According to r2SCAN+U shifted to the HSE06 gap, NaMn(CO3)(PO4) (P21) has a threshold energy for direct absorption of 1 per micrometer of 3.65 eV, a calculated absorption edge offset above E_g of 0.11 eV, a threshold energy for direct absorption of 10 per micrometer of 3.78 eV, a linear absorption coefficient (direct transitions, 589 nm) of 0.00 per μm and a limiting efficiency of a 0.5-micrometre-thick solar cell based on the direct absorption spectrum of 0.8 %.
According to r2SCAN+U+rVV10 shifted to the HSE06 gap, Mn(OH)Br (C2/m, no. 12) has a threshold energy for direct absorption of 1 per micrometer of 4.94 eV, a calculated absorption edge offset above E_g of 0.60 eV, a threshold energy for direct absorption of 10 per micrometer of 5.67 eV, a linear absorption coefficient (direct transitions, 589 nm) of 0.00 per μm and a limiting efficiency of a 0.5-micrometre-thick solar cell based on the direct absorption spectrum of 0.0 %.
According to r2SCAN shifted to the HSE06 gap, CsZrF5 (P4/mmm, no. 123) has a threshold energy for direct absorption of 1 per micrometer of 8.75 eV, a calculated absorption edge offset above E_g of 0.52 eV, a threshold energy for direct absorption of 10 per micrometer of 8.83 eV, a linear absorption coefficient (direct transitions, 589 nm) of 0.00 per μm and a limiting efficiency of a 0.5-micrometre-thick solar cell based on the direct absorption spectrum of 0.0 %.
At the r2SCAN shifted to the HSE06 gap level, CaSn(CO3)2 (R-3, no. 148) shows a threshold energy for direct absorption of 1 per micrometer of 4.85 eV, a calculated absorption edge offset above E_g of 0.03 eV, a threshold energy for direct absorption of 10 per micrometer of 4.88 eV, a linear absorption coefficient (direct transitions, 589 nm) of 0.00 per μm and a limiting efficiency of a 0.5-micrometre-thick solar cell based on the direct absorption spectrum of 0.0 %.
According to r2SCAN+U shifted to the HSE06 gap, NaCo2TeO6 (R3, no. 146) has a threshold energy for direct absorption of 1 per micrometer of 3.94 eV, a calculated absorption edge offset above E_g of 0.01 eV, a threshold energy for direct absorption of 10 per micrometer of 4.06 eV, a linear absorption coefficient (direct transitions, 589 nm) of 0.00 per μm and a limiting efficiency of a 0.5-micrometre-thick solar cell based on the direct absorption spectrum of 0.0 %.
At the r2SCAN shifted to the HSE06 gap level, Li10PbSi2O10 (C2/m, no. 12) shows a threshold energy for direct absorption of 1 per micrometer of 4.88 eV, a calculated absorption edge offset above E_g of 0.88 eV, a threshold energy for direct absorption of 10 per micrometer of 4.93 eV, a linear absorption coefficient (direct transitions, 589 nm) of 0.00 per μm and a limiting efficiency of a 0.5-micrometre-thick solar cell based on the direct absorption spectrum of 0.0 %.
At the r2SCAN shifted to the HSE06 gap level, RbGaO2 (Pbca, no. 61) shows a threshold energy for direct absorption of 1 per micrometer of 5.00 eV, a calculated absorption edge offset above E_g of 0.12 eV, a threshold energy for direct absorption of 10 per micrometer of 5.55 eV, a linear absorption coefficient (direct transitions, 589 nm) of 0.00 per μm and a limiting efficiency of a 0.5-micrometre-thick solar cell based on the direct absorption spectrum of 0.0 %.
According to r2SCAN+rVV10 shifted to the HSE06 gap, C12H8CuMo3N4O11 (P-1, no. 2) has a threshold energy for direct absorption of 1 per micrometer of 4.02 eV, a calculated absorption edge offset above E_g of 0.28 eV, a threshold energy for direct absorption of 10 per micrometer of 5.38 eV, a linear absorption coefficient (direct transitions, 589 nm) of 0.00 per μm and a limiting efficiency of a 0.5-micrometre-thick solar cell based on the direct absorption spectrum of 0.0 %.